DFT results

compound; symmetry; case; theory; remark; result
bare W(110); -; ordered monolayer of the phosphonic acid C2H7O3P (R-PO(OH)2 → RPO3H* + ½ H2, R = ethyl), 4.72 molecules per nm², 1 per cell; BEEF-vdW on rev-vdW-DF2 geometries; not checked against measurements; "reaction energy per molecule (from the uncoated surface and the gas, negative if favourable) -2.34 eV; work function of the uncoated surface 5.07 eV"
Al2O3 on the Ga-terminated (001) face of GaSb; -; "Al atom (bonded to 6 O at 1.89 to 2.09 Å; 2.3 Å into the amorphous Al2O3 from the interface) in a stack"; HSE06; one small model of the interface; intrinsic-atomic-orbital (IAO) charge of Al (ground state) 1.29 e
amorphous In-Zn oxide (In:Zn = 1:5); -; "O atom (bonded to 1 In and 3 Zn; 3.20 Å from the defect) at an O vacancy (charge 0; the missing O was bonded to 3 In; nearest metals In at 1.8 Å, In at 1.9 Å, In at 2.3 Å, Zn at 3.1 Å and Zn at 3.2 Å)"; r²SCAN; "not checked against measurements; a learned potential made the glass; with the core hole its sign may differ"; "initial-state O 1s binding-energy shift (relative to its element's mean in the defect-free film) 0.18 eV; initial-state O 1s binding-energy shift (relative to the same atom without the defect) -0.09 eV"
bare Mo(110); -; "reaction Ru(tmm)(CO)3 → Ru(tmm)(CO)2* + CO* (Ru(tmm)(CO)3 = tricarbonyl(trimethylenemethane)ruthenium) at a full inhibitor layer of 3-hexyne (bound by hexyne → C6H9* + ½ H2; 3.3 per nm²), 1.54 nm² cell, gas at 10 Pa"; transition-state theory on optB88-vdW//r²SCAN+rVV10; "not checked against measurements; from a constrained structure, not a true saddle; with estimated vibrations"; "Arrhenius activation energy of the reaction from the adsorbed state (250 °C) 1.72 eV; log10 of the rate constant of the reaction from the adsorbed state in s⁻¹ (250 °C) -5.8; log10 of the reverse rate constant in s⁻¹ (250 °C) -4.0; log10 of the reaction probability per collision (250 °C) -18.4"
pristine p(2×2)-reconstructed Si(100) with buckled dimers; -; "surface Si atom (bonded to 3 Si, and to Mo of the adsorbate; 0.3 Å below the adsorbate-free surface's top heavy atom) beside the adsorbed product of the step MoO2Cl2 → MoO2Cl* + Cl*, coverage 0.85 per nm²"; r²SCAN ΔSCF on r²SCAN+rVV10 geometries; "its lab check passed, but had no case like this; the product may have lower forms; less sure, as electrons probably drifted into a level that the hole pulls down"; "core-level Si 2p3/2 binding energy (from the vacuum level of the adsorbate-free surface, calibrated to one measured line) 104.29 eV; core-level Si 2p3/2 binding-energy shift (relative to the substrate's own line) 0.04 eV; final-state (screening) part of the Si 2p3/2 shift (relative to the substrate's own line) 0.01 eV"
fluorinated bixbyite Y2O3(111), with 3.1 F per nm²; -; reaction Y(acac)* + F* + Hacac(g) → Y(acac)2* + HF(g) at a top Y atom (originally bonded to 3 O and 3 F), 1.94 nm² cell; ωB97M-V//r²SCAN+rVV10; "not checked against measurements; a state may be metastable"; reaction energy of the ligand's uptake 0.06 eV
missing O atom near the interface of a HfO2 film on Si(001); -; 4.2 Å into the amorphous HfO2 from interface 2, the lower (001) face of Si against HfO2, at a site bonded to 3 Hf; TASK; "one site in one model; shallow levels aren't counted; the defect moves or rebonds away from this site; a lower structure may be missing"; stable charge across the gap of Si 2 e
the transition state of the gas-phase abstraction Zn(C2H5)2 + OH → Zn(CH3CH)(C2H5) + H2O; -; doublet path; ωB97X-D3(BJ); -; "magnitude of the imaginary frequency 1420 cm-1; Zn-O distance (additional bond between the two reactants) 2.03 Å; Zn-O Mayer bond order (additional bond between the two reactants) 0.44; total Hirshfeld charge on the first reactant's atoms 0.22 e; net spin population on the first reactant's atoms 0.95"
amorphous-phase InGaZnO4; -; "Zn atom (bonded to 4 O; 3.31 Å from the defect) at interstitial H (charge +1; as a hydroxyl; nearest metals Ga at 2.3 Å, Ga at 2.4 Å, Zn at 2.6 Å, Zn at 2.6 Å and Ga at 2.9 Å)"; r²SCAN; "such values missed their lab check; a learned potential made the glass"; "quadrupole coupling C_Q of ⁶⁷Zn -13.4 MHz; field-gradient asymmetry η 0.59"
Ga vacancy near the interface of Al2O3 on GaN(0001); -; 0.8 Å into the GaN from interface 1, the Ga face, (0001), of GaN against Al2O3, at a site bonded to 3 N + 1 O; HISS; "one site in one model; a metastable level in HSE06; includes a wider rearrangement of the stack; not converged with the cell's size; the same calculation in HSE06 missed its lab check"; transition level above valence band of GaN (-1/-2) 2.15 eV
vdW heterobilayer (top layer ZrSe2, bottom layer GaSe, parallel alignment, AbbA BcA stacking); -; sites lettered from the bottom, anions in capitals, strained to a common lattice; rev-vdW-DF2; not checked against measurements; "electrostatic potential step (vacuum above minus below) -102.2 mV; interlayer shear mode of rigid layers 15.0 cm-1; interlayer breathing mode of rigid layers 29.9 cm-1"
substitutional Cl on the Co site at the Σ3 (112)[1-10] symmetric tilt grain boundary in CoSi2 (fluorite structure); -; one solute atom per 1.04 nm²; PBEsol; not checked against measurements; segregation energy from a substitutional site in bulk CoSi2 (negative if bound) (most stable site) -0.61 eV
orthorhombic LaNi2AsN; Cmcm; r2SCAN structure, axes a < c < b; HSE06 + Boltzmann transport with a constant relaxation time; "the same calculation in r2SCAN missed its lab check on Hall coefficients for a constant mean free path; a component's sign depends on the scattering that is assumed"; "ordinary weak-field Hall coefficient at 295 K (negative if electron-like) (field along a) 1.50 ×10⁻¹⁰ m³/C; ordinary weak-field Hall coefficient at 295 K (negative if electron-like) (field along b) 1.95 ×10⁻¹⁰ m³/C; ordinary weak-field Hall coefficient at 295 K (negative if electron-like) (field along c) 0.310 ×10⁻¹⁰ m³/C; ordinary weak-field Hall coefficient at 295 K (negative if electron-like) (averaged over directions) 1.25 ×10⁻¹⁰ m³/C"
4H-SiC:As (P63mc, 0.781% of C sites, [As] = 3.8×10²⁰ cm⁻³); -; periodic array of neutral dopants, site beside 4 Si (hexagonal), at the undoped r2SCAN lattice, site symmetry 3m, no spin-orbit coupling; TASK on r²SCAN geometries; "not checked against measurements; another form is close in energy, and other methods may prefer it; the mass is rough, as the band is strongly mixed"; band velocity relative to the undoped band's (corrected for the array's band folding, at the Fermi surface) 0.94
amorphous HfO2 with 6.7×10¹⁴ OH/cm²; -; "HfCl4 adsorbed on a full inhibitor layer of iodoethane (bound by EtI → C2H5* + I*; 1.7 per nm²), less one molecule per cell,, 1.19 nm² cell"; rev-vdW-DF2//r²SCAN+rVV10; "not checked against measurements; includes a rearrangement of the surface; one patch of a glass that a learned potential made"; molecular adsorption energy (negative if bound) -2.06 eV
reaction ZnH2(g) + e⁻ → ZnH⁻(g) + H(g); -; -; ωB97M-V//ωB97X-D3(BJ); not checked against measurements; thermochemical threshold energy at 0 K 2.56 eV
Co–Pt pair (neutral atoms, isolated); -; lowest electronic state found, classical scattering by the repulsive part of the potential, by centre-of-mass energy; scalar-relativistic MP2; "not checked against measurements; less sure, as one determinant describes the pair poorly"; momentum-transfer cross section (at 100 eV) 4.14 Å²
TiCl4 adsorbed on bare rutile TiO2(110); -; coverage 0.87 per nm², reacted: split into TiCl2 (on O) and 2 × Cl (on Ti), 2 Ti-Cl bonds opened; rev-vdW-DF2//r²SCAN+rVV10; "not checked against measurements; depends on the slab's thickness; other products may be lower"; reactive adsorption energy from the gas (negative if exothermic) -1.72 eV
tetragonal zirconium dioxide; -; molybdenum on the zirconium site; DD-RSH-CAM; less sure for a partly filled d or f shell; "transition level above valence band (+2/+1) 3.20 eV; transition level below conduction band (+2/+1) 3.47 eV; transition level above valence band (+1/0) 3.49 eV; transition level below conduction band (+1/0) 3.17 eV"
ionizing electron–HfF3(NH3) collision producing HfF3 + NH3⁺ + 2e in the gas phase; -; -; B2GP-PLYP-D3(BJ)//ωB97X-D3(BJ); not checked against measurements; thermochemical threshold energy at 0 K 10.97 eV
amorphous MoO3 with 4.1 OH per nm² (a model of molybdenum's native oxide); -; reaction O-H* + MoO2Cl2 → O-MoOCl2(OH)*, 1.46 nm² cell; ωB97M-V//r²SCAN+rVV10; "r2SCAN+rVV10 missed its lab check on barriers; an approximate top, which may be no true saddle; one patch of a glass that a learned potential made"; "activation barrier (from the adsorbed state) 0.74 eV; transition-state energy (relative to the separated reactants) 0.06 eV"
4H-SiC; P63mc; As on Si's site next to interstitial N, 4H polytype, charge +1, spin 1/2, on the quasi-cubic site of Si, about C1 symmetry, nucleus: Si with 1 N at 1.72 Å and 3 C at 1.84 to 1.91 Å, 2.52 Å from the atom with the most spin, mean of 2 alike; DD-PBE0 on HSE06 geometries; -; net spin on the atom (in its Voronoi cell) 0.025 electrons
amorphous SiO2 with 4.1 OH per nm²; -; reaction O-H* + SiMe2(NMe2)2 → O-SiMe2(NMe2)* + HNMe2 (first ligand exchange), 1.45 nm² cell; ωB97M-V//r²SCAN+rVV10; "r2SCAN+rVV10 missed its lab check on barriers; a higher saddle may lie on the way; one patch of a glass that a learned potential made; the saddle covers only a later part of the step"; "activation barrier (from the start of the path) 0.55 eV; transition-state energy (relative to the separated reactants) -0.75 eV"
gas-phase dissociative electron attachment e⁻ + Zr(OMe) → Zr⁻ + OCH3; -; -; B2GP-PLYP-D3(BJ)//ωB97X-D3(BJ); "not checked against measurements; spin-contaminated; an atom's spin-orbit lowering may be too small"; thermochemical threshold energy at 0 K 4.64 eV
SiH3Cl* on TiSi2(131) (C54 phase, Si/Ti termination, cell with a < b < c); -; -; RPBE//rev-vdW-DF2; "the same calculation in rev-vdW-DF2 missed its lab check on binding energies; some starts fell apart, so it may be short-lived"; "harmonic free energy of adsorption at 10 Pa (200 °C) 0.50 eV; harmonic free energy of adsorption at 10 Pa (300 °C) 0.74 eV; harmonic free energy of adsorption at 10 Pa (400 °C) 0.99 eV"
non-crystalline SiO2 with 1 mol of OH per 6 mol of Si (simulation cell Si36O75H6); -; one N2 molecule, at one cell's lowest site, centred 3.21 Å from the nearest atom of the undisturbed glass, closest contact N to O 3.01 Å, at rest; r²SCAN+rVV10; the glass is a bond-switching model; "harmonic wavenumber of the guest with the glass held still (highest mode) 2500 cm-1; harmonic wavenumber of the guest with the glass held still (2nd highest mode) 130 cm-1; harmonic wavenumber of the guest with the glass held still (3rd highest mode) 100 cm-1; harmonic wavenumber of the guest with the glass held still (4th highest mode) 70 cm-1; harmonic wavenumber of the guest with the glass held still (5th highest mode) 60 cm-1; harmonic wavenumber of the guest with the glass held still (6th highest mode) 40 cm-1"
gas-phase ion-pair formation e⁻ + BCl2(NHtBu) → BCl(NHtBu)⁺ + Cl⁻ + e⁻; -; -; B2GP-PLYP-D3(BJ)//ωB97X-D3(BJ); not checked against measurements; thermochemical threshold energy at 0 K 7.74 eV
gaseous MoH(NH2)Cp2; -; -; ωB97X-D3(BJ); -; dipole moment 2.04 D
the reaction CCHCHCHCHCO* → CHCHCHCHC* + CO* on Rh(111); -; -; r²SCAN+rVV10//rev-vdW-DF2; "the same calculation in rev-vdW-DF2 missed its lab check; the slab's lower magnetic state isn't used"; activation barrier from the adsorbed reactant 0.85 eV
clean Co(0001); -; ordered monolayer of the thiol C4H10S (R-SH → RS* + ½ H2, R = butyl); BEEF-vdW on rev-vdW-DF2 geometries; this kind of calculation missed its lab check; packing density with the lowest energy per molecule (out of 3.81, 4.76 and 5.44) 5.44 molecules/nm²
gaseous CI2; -; name: diiodomethylene; r²SCAN-D4//ωB97X-D3(BJ); not checked against measurements; "vertical electron affinity 1.98 eV; adiabatic electron affinity 2.36 eV; anion vertical detachment energy 2.45 eV"
sapphire (aluminum oxide); -; pair made of chlorine on the oxygen site and a missing oxygen atom, charge +1, atom: O with 3 Al at 1.80 to 1.90 Å, 2.7 Å from the defect; r²SCAN; -; "Bader charge of O (ground state) -1.64 e; change in the Bader charge of O (from the perfect crystal) 0.03 e"